DFT results

| Crystal | Space group | System | Theory | Remark | E_f [eV] |
|---|---|---|---|---|---|
| triclinic TiZr2GeO8 | P1, no. 1 | neutral Ge on the Zr site (site 1 of 2), relative to the pure elements, supercell of 36 atoms | HSE06 | - | 6.17 |
| HgZnS2 | Pm | neutral S vacancy (site 4 of 6), 24-atom cell, from the pure elements | LDA | - | 2.94 |
| trigonal PtZrHfSe6 | P3m1, no. 156 | neutral Pt on the Hf site, relative to the pure elements, supercell of 36 atoms | PET-OMAD-S (machine-learned potential) | doubtful: it includes the strain energy of another functional's geometry | 3.70 |
| triclinic Ga7As5Sb2 | P1, no. 1 | neutral Ga on the Sb site (site 1 of 2), relative to the pure elements, supercell of 28 atoms | optB88-vdW | doubtful: it includes the strain energy of another functional's geometry | 0.76 |
| tetragonal Zn2AuMn | I-4m2, no. 119 | neutral Au vacancy, relative to the pure elements, supercell of 32 atoms | PET-OMat-S (machine-learned potential) | - | 1.49 |
| tetragonal AuPd3 | I4/mmm, no. 139 | neutral Au on the Pd site (site 1 of 2), Au-rich limit, 32-atom supercell | HSE06 | doubtful: it includes the strain energy of another functional's geometry | -0.29 |
| monoclinic Ag2P2O7 | C2/m, no. 12 | neutral O vacancy (site 2 of 3), relative to the pure elements, supercell of 33 atoms | HSE06 | doubtful: it includes the strain energy of another functional's geometry | 2.16 |
| tetragonal ZnRh2Mo | P4/mmm, no. 123 | neutral Zn on the Mo site, relative to the pure elements, supercell of 32 atoms | PET-OMAD-S (machine-learned potential) | - | 0.14 |
| tetragonal MgK2Cl2I2 | I4/mmm, no. 139 | neutral Mg vacancy, relative to the pure elements, supercell of 35 atoms | HSE06 | doubtful: it includes the strain energy of another functional's geometry | 6.28 |
| monoclinic AgMgKS2 | P2/c, no. 13 | neutral S on the Ag site, relative to the pure elements, supercell of 40 atoms | LDA | doubtful: it includes the strain energy of another functional's geometry | 1.01 |
| triclinic Ga8Te3SeS4 | P1, no. 1 | neutral Te self-interstitial, relative to the pure elements, supercell of 32 atoms | LDA | doubtful: it includes the strain energy of another functional's geometry | 1.41 |
| monoclinic AlIn4ScN6 | C2, no. 5 | neutral N vacancy (next to 3 In and 1 Sc), relative to the pure elements, supercell of 36 atoms | PBEsol | - | 1.88 |
| tetragonal GaHg2CuSe4 | I-42m, no. 121 | neutral Cu on the Ga site, relative to the pure elements, supercell of 32 atoms | PBEsol | - | 1.43 |
| orthorhombic PdLa3 | Cmcm, no. 63 | neutral La vacancy (14-fold site), Pd-rich limit, 24-atom supercell | OFR2 | doubtful: it includes the strain energy of another functional's geometry | 1.32 |
| tetragonal La8GeSe7 | I4/mmm, no. 139 | neutral La vacancy (site 3 of 3), relative to the pure elements, supercell of 32 atoms | SG4 | doubtful: it includes the strain energy of another functional's geometry | 3.15 |
| orthorhombic Sn2AuPd8 | Immm, no. 71 | neutral Pd on the Sn site, relative to the pure elements, supercell of 33 atoms | HSE06 | doubtful: it includes the strain energy of another functional's geometry | 3.04 |
| Ta2NbN3 | P63/mmc | neutral B interstitial, 48-atom cell, from the pure elements | HSE06 | doubtful: it includes the strain energy of another functional's geometry | 3.18 |
| rhombohedral Sn2Ge2SeTe3 | R3m, no. 160 | neutral Se vacancy, relative to the pure elements, supercell of 32 atoms | HSE06 | doubtful: it includes the strain energy of another functional's geometry | 2.62 |
| tetragonal PtRuHfSi2 | I-4m2, no. 119 | neutral Hf on the Ru site, relative to the pure elements, supercell of 45 atoms | MACE-MPA-0 (machine-learned potential) | - | 1.07 |
| rhombohedral TaZr3S8 | R-3m, no. 166 | neutral C in an interstitial position, relative to the pure elements, supercell of 24 atoms | optB88-vdW | doubtful: it includes the strain energy of another functional's geometry | 2.24 |
| trigonal Zn3Se2Te | P3m1, no. 156 | neutral O in an interstitial position, relative to the pure elements, supercell of 48 atoms | PBEsol | - | -0.40 |
| InAl3As3Sb | P3m1 | neutral As-on-In antisite, 32-atom cell, from the pure elements | PET-OMat-S (machine-learned potential) | - | 1.34 |
| monoclinic OsRb2F2Cl4 | C2/m, no. 12 | neutral Rb vacancy, relative to the pure elements, supercell of 36 atoms | SevenNet-l3i5 (machine-learned potential) | - | 3.36 |
| rhombohedral HgCd6S4Se3 | R3m, no. 160 | neutral S self-interstitial, relative to the pure elements, supercell of 42 atoms | r²SCAN | - | 1.28 |